DFT results

compound & functional & interfacial energy γ [J/m²] \\
\hline
AuZn on ZnO(000-1) & r²SCAN & 0.94 \\
PdCoO2 on InP(110) & r²SCAN & -1.72 \\
VNi$_{3}$/GaP(001) contact & r²SCAN & 0.80 \\
ScPd$_{3}$/InGaP$_{2}$(001) contact & r²SCAN & 0.02 \\